monoclinic CaBi$_{2}$S$_{2}$O$_{2}$ (Cm, No. 8)
functional: SevenNet-0 (machine-learned potential)
remark: doubtful: the cell and its end members may not have kept one structure
energy of mixing from CaBi2O4 and CaBi2S4 in the C2/m structure: 122.8 meV/atom

CaBi2S3O (Cm)
functional: DFT (LDA)
energy of mixing from CaBi2O4 and CaBi2S4 in the C2/m structure: 51.69 meV/atom